First-principles data

DFT (r2SCAN) gives C on Al's site next to C on Al's site in alpha-Al2O3 (space group R-3c) (charge -2) (remark: leaves out electrons in basins with no nucleus) an average partial charge from Bader analysis of 2 aluminum atoms 3.5 Å away from the defect center of 2.51 e.